Calculated properties

According to HSE06 with spin-orbit coupling where it matters, at 300 K, Ag$_{2}$CdSiSe$_{2}$S$_{2}$ (C2) has a valence-band DOS effective mass m$_{d}$* from HSE06 of 1.69 m_0.
According to the Bethe-Salpeter equation for an X-ray absorption spectrum (on r2SCAN's bands), Rb2Li2GeO4 (P-1) (remark: at one of O's 4 sites) has a Bethe–Salpeter O 1s photoabsorption cross section at the lowest-energy peak of 1.28 Mb.